{"compound": "low-cristobalite SiO2(101) carrying 4.9 single (Q³) SiOH groups per 100 Å²", "system": "reaction O-GaMe2* + N2O → O-GaMe(OMe)* + N2 (oxidant's insertion; following O-H* + GaMe3 → O-GaMe2* + CH4; the grafted Ga is bonded to one O and one OH of the surface), 1.63 nm² supercell", "method": "HSE06-D3(BJ)//r²SCAN+rVV10 with a ωB97M-V cluster correction", "remark": "not checked against measurements", "activation barrier (from the adsorbed state) [eV]": 2.19, "transition-state energy (relative to the separated reactants) [eV]": 1.93, "reverse barrier (from the adsorbed products) [eV]": 5.45, "overall barrier (largest rise from any state to a later one, desorption included) [eV]": 2.19}
{"compound": "hydrogen-terminated germanium (111) with one Ge-H bond per top-layer atom", "system": "etch step (*Ge)SiH3 + HCl(g) → *GeH + SiH3Cl(g) (HCl breaking the last Si-Ge back bond), 1.25 nm² surface cell", "method": "HSE06-D3(BJ)//r²SCAN+rVV10", "remark": "r2SCAN+rVV10 missed its lab check on barriers", "activation barrier (from the adsorbed state) [eV]": 1.43, "transition-state energy (relative to the separated reactants) [eV]": 1.22, "reverse barrier (from the adsorbed products) [eV]": 1.83, "overall barrier (largest rise from any state to a later one, desorption included) [eV]": 1.43}
{"compound": "Ru(10-10) with 4.4 F per nm² on its terrace", "system": "etch step *RuF4 + *F → RuF5(g) (the Ru is an adatom, and takes F from the terrace), 0.92 nm² cell", "method": "r²SCAN+rVV10", "remark": "not checked against measurements; its electronic state is in doubt; other bonds change too; r2SCAN+rVV10's magnetism here may be an artefact", "activation barrier [eV]": 1.04, "reverse barrier (from the adsorbed products) [eV]": 0.88}
{"compound": "adsorbate-free GaAs(110) at an in-plane lattice strain of +1.5%", "system": "reaction AsH3(g) → AsH2* + H* (dissociative adsorption; AsH2 goes to the Ga atom and H to the As atom) at two bonded surface atoms (bare Ga and bare As), 1.39 nm² surface cell", "method": "r²SCAN+rVV10", "remark": "this method missed its lab check on barriers", "activation barrier (from the adsorbed state) [eV]": 1.15, "transition-state energy (relative to the separated reactants) [eV]": 0.48, "reverse barrier [eV]": 1.25}
{"compound": "H-terminated 4H-SiC(0001) (one H per surface Si atom)", "system": "etch step (*C)SiF3 + HF(g) → *CH + SiF4(g) (HF breaking the last Si-C back bond; once the site has reacted with 2 HF), 0.98 nm² surface cell", "method": "RPBE//r²SCAN+rVV10", "remark": "r2SCAN+rVV10 missed its lab check on barriers; a higher saddle may lie on the way; on the hexagonally stacked one of this polytype's two terraces; other bonds change too; the saddle covers only a later part of the step", "activation barrier (from the adsorbed state) [eV]": 1.06, "transition-state energy (relative to the separated reactants) [eV]": 1.02}
{"compound": "Ge(111) with H termination away from the reaction site", "system": "reaction F* + H* → HF(g) (recombinative desorption) at two neighbouring top atoms (Ge-F and Sn-H), 1.25 nm² surface cell", "method": "rev-vdW-DF2//r²SCAN+rVV10", "remark": "r2SCAN+rVV10 missed its lab check on barriers", "activation barrier [eV]": 1.27, "reverse barrier (from the adsorbed products) [eV]": 0.36, "overall barrier (largest rise from any state to a later one, desorption included) [eV]": 1.27}
{"compound": "amorphous Si3N4 with 4.3 NH2 and 4.3 NH per nm²", "system": "etch step (*N)SiF3 + HF(g) → *NH + SiF4(g) (HF breaking the last Si-N back bond; once the site has reacted with 2 HF), at the Si that starts bonded to F at 1.58, F at 1.58, F at 1.58 and N at 1.67 Å, whose 1.67 Å bond breaks, 1.16 nm² cell", "method": "RPBE//r²SCAN+rVV10", "remark": "r2SCAN+rVV10 missed its lab check on barriers; a higher saddle may lie on the way; its edge-sharing tetrahedra may be unusually reactive; one patch of a glass that a learned potential made; one site of one small amorphous model; the surface is metastable, as it has a lower form", "activation barrier (from the adsorbed state) [eV]": 1.40, "transition-state energy (relative to the separated reactants) [eV]": 0.92, "reverse barrier (from the adsorbed products) [eV]": 1.25}
{"compound": "chlorine-terminated Si(111) surface", "system": "reaction SiH4(g) + Cl* → SiH3* + HCl(g) (exchange with a surface group; the two bonds swap partners) at a surface Si atom, 1.15 nm² supercell", "method": "rev-vdW-DF2//r²SCAN+rVV10", "remark": "not checked against measurements; a lower path may exist", "activation barrier (from the adsorbed state) [eV]": 3.83, "transition-state energy (relative to the separated reactants) [eV]": 3.68, "reverse barrier (from the adsorbed products) [eV]": 3.28, "overall barrier (largest rise from any state to a later one, desorption included) [eV]": 3.83}
{"compound": "hydroxylated monoclinic HfO2(-111), with 2.3 terminal OH and 2.3 bridging OH per nm²", "system": "reaction O-H* + O-Mg(OH)* → (O)2Mg* + H2O (condensation; following O-H* + MgCp2 → O-Mg(C5H5)* + CpH and then O-Mg(C5H5)* + H2O → O-Mg(OH)* + CpH; the grafted Mg is bonded to two O and one OH of the surface), 1.31 nm² supercell", "method": "rev-vdW-DF2//r²SCAN+rVV10", "remark": "not checked against measurements", "activation barrier [eV]": 1.29, "reverse barrier (from the adsorbed products) [eV]": 0.03, "overall barrier (largest rise from any state to a later one, desorption included) [eV]": 2.48}
{"compound": "hydroxylated Al2O3(0001) of the α phase, with 15.3 bridging OH groups per nm²", "system": "reaction O-H* + InMe2(dmp) → O-InMe(dmp)* + CH4 (first ligand exchange; dmp = 3-dimethylaminopropyl), 1.37 nm² supercell", "method": "HSE06-D3(BJ)//r²SCAN+rVV10", "remark": "r2SCAN+rVV10 missed its lab check on barriers", "activation barrier (from the adsorbed state) [eV]": 1.10, "transition-state energy (relative to the separated reactants) [eV]": -0.13, "reverse barrier (from the adsorbed products) [eV]": 1.51, "overall barrier (largest rise from any state to a later one, desorption included) [eV]": 1.10}
{"compound": "hydroxylated (110) face of rutile SnO2 with 4.7 terminal OH and 4.7 bridging OH per nm²", "system": "reaction O-H* + Sn(hmds)2 → O-Sn(hmds)* + SiMe3(NHSiMe3) (first ligand exchange; hmds = bis(trimethylsilyl)amido), 1.29 nm² surface cell", "method": "r²SCAN+rVV10", "remark": "this method missed its lab check on barriers; crowded by its periodic images; other bonds change too; sensitive to the slab's thickness", "activation barrier (from the adsorbed state) [eV]": 0.36, "transition-state energy (relative to the separated reactants) [eV]": -0.90, "reverse barrier (from the adsorbed products) [eV]": 0.83}
{"compound": "monoclinic ZrO2 (001) surface without adsorbates", "system": "etch step *ZrBr2 + HBr(g) → *ZrBr2-Br + H (on 1 O), where Br is shared with Zr (HBr splitting its H-Br bond; once the site has reacted with 2 HBr), 1.07 nm² surface cell", "method": "r²SCAN+rVV10", "remark": "not checked against measurements; a barrierless path may exist; the molecule first splits at other atoms; the saddle may be that of another motion; the surface is metastable, as it has a lower form", "activation barrier (from the adsorbed state) [eV]": 1.10, "transition-state energy (relative to the separated reactants) [eV]": 0.60, "overall barrier (largest rise from any state to a later one) [eV]": 1.10}
{"compound": "bare GaP(110)", "system": "etch step SOCl2(g) → Cl (on 1 Ga) + SOCl (on 1 P) (SOCl2 breaking its S-Cl bond), 1.25 nm² cell", "method": "HSE06-D3(BJ)//r²SCAN+rVV10", "remark": "not checked against measurements", "activation barrier (from the adsorbed state) [eV]": 0.17, "transition-state energy (relative to the separated reactants) [eV]": -0.68, "reverse barrier [eV]": 1.25, "overall barrier (largest rise from any state to a later one) [eV]": 0.17}
{"compound": "otherwise hydrogen-terminated Si(001)-2×1 surface", "system": "reaction Ge2H5* + H* → GeH2* + GeH4(g) (elimination from an adsorbed fragment; the group's GeH3 leaves with the other site's H, and its Ge atom bonds to that site) at the two atoms of one dimer (Ge-Ge2H5 and Ge-H), 2.36 nm² supercell", "method": "HSE06-D3(BJ)//r²SCAN+rVV10 with a CCSD(T) cluster correction", "remark": "not checked against measurements", "activation barrier (largest rise from a minimum to a saddle) [eV]": 2.70}
{"compound": "fluorinated wurtzite ZnO(10-10), with 11.9 F per nm²", "system": "ligand transfer F* + ZrCl4 → Cl* + ZrFCl3, which hands Cl to a top Zn atom (originally bonded to 4 F and 1 O), 1.34 nm² cell", "method": "r²SCAN+rVV10", "remark": "this method missed its lab check on barriers; a higher saddle may lie on the way; other bonds change too; the surface is metastable, as it has a lower form", "activation barrier (from the adsorbed state) [eV]": 0.36}